RPBE gives the Σ3 (111)[1-10] symmetric tilt grain boundary in fcc Rh (loading along the GB normal at 0 K, no Poisson relaxation, 12-site bicrystal cell, narrowest dimension 2.7 Å, GB separation 13 Å, cutoff 450 eV, strain from clean bicrystal length L<sub>0</sub>, σ > 0 in tension) (remark: not fully relaxed) a tensile stress at 15% strain of 19.7 GPa. DFT (PBEsol) predicts that the fcc Cu Σ5(210)[001] symmetric tilt grain boundary with substitutional Te (30-site bicrystal, 3.6 Å wide at its narrowest, GBs every 12 Å, one Te atom per 0.14 nm² of GB, strained along the GB normal at 0 K with lateral lattice constants fixed, ε = 0 at the pristine bicrystal length, positive = tensile) has a tensile stress at 0% strain of -12.8 GPa, a tensile stress at 3% strain of -5.7 GPa, a tensile stress at 6% strain of 0.1 GPa, a tensile stress at 9% strain of 4.6 GPa, a tensile stress at 12% strain of 8.0 GPa and a tensile stress at 15% strain of 10.5 GPa. RPBE predicts that interstitial O at the Σ9 (114)[1-10] symmetric tilt grain boundary in bcc Mo (one O atom per 0.21 nm² of boundary, pulled along its normal at 0 K with the lateral lattice held, 36-site bicrystal 4.5 Å across at its narrowest with boundaries 14 Å apart, strain counted from the clean bicrystal's length, tension positive) has a tensile stress at 0% strain of -6.7 GPa, a tensile stress at 3% strain of 4.1 GPa, a tensile stress at 6% strain of 12.9 GPa, a tensile stress at 9% strain of 16.2 GPa, a tensile stress at 12% strain of 18.6 GPa and a tensile stress at 13.5% strain of 19.9 GPa. DFT (PBEsol) gives a Σ9 (114)[1-10] symmetric tilt bicrystal of bcc W with interstitial C at the grain boundary (34-site bicrystal, 4.5 Å wide at its narrowest, GBs every 13 Å, one C atom per 0.21 nm² of GB, strained along the GB normal at 0 K with lateral lattice constants fixed, ε = 0 at the pristine bicrystal length, positive = tensile) a tensile stress at 0% strain of -3.4 GPa, a tensile stress at 3% strain of 10.5 GPa, a tensile stress at 6% strain of 21.8 GPa, a tensile stress at 9% strain of 30.6 GPa, a tensile stress at 12% strain of 36.9 GPa and a tensile stress at 15% strain of 41.3 GPa. DFT (PBEsol) predicts that the fcc Ir Σ5(210)[001] symmetric tilt grain boundary with substitutional Th (30-site bicrystal, 3.9 Å wide at its narrowest, GBs every 13 Å, one Th atom per 0.17 nm² of GB, strained along the GB normal at 0 K with lateral lattice constants fixed, ε = 0 at the pristine bicrystal length, positive = tensile) has a tensile stress at 16.5% strain of 25.2 GPa, a tensile stress at 17.25% strain of 22.4 GPa and a tensile stress at 18% strain of 19.3 GPa.